Crystal; Space group; Theory; Volume [Å³ per atom]
Cr3Si-type NiV3; -; DFT (r2SCAN); 12.5
Pt2SrGe2; No. 139; DFT (r2SCAN); 20.1
OsZrSb; No. 216; DFT (r2SCAN); 21.3
Cs2SnO2F2; I4/mmm; r2SCAN+rVV10; 18.3